Computed values

At the r2SCAN+rVV10 level, a free-standing (110) film of 4 cation layers cut from rutile (P42/mnm) SnO2 (at -2% biaxial strain, bare) (remark: not checked against measurements) shows an in-plane σ_bulk parallel to the 3.14 Å cell edge at the same strain (σ > 0 in tension) of -11.80 GPa, an in-plane stress perpendicular to the 3.14 Å cell edge in the bulk crystal at the same strain (tensile positive) of -12.95 GPa, a bulk shear stress magnitude τ at the same strain (in-plane, along the 3.14 Å cell edge) of 0.01 GPa, a surface stress f along the 3.14 Å cell axis (f > 0 for tension) of 4.24 N/m, a surface stress ⊥ 3.14 Å cell edge (+ tensile, − compressive) of 2.15 N/m and a surface shear stress magnitude along the 3.14 Å cell vector of 0.00 N/m.